Calculated properties

* a single H adatom on monolayer MoS2: r2SCAN+rVV10 distance to the nearest S atom (at its lowest site) 1.39 Å, height above the clean surface's outermost atom (at its lowest site) 1.12 Å, Bader charge (at its lowest site) 0.03 e, magnitude of its Hirshfeld spin moment (at its lowest site) 0.08 μB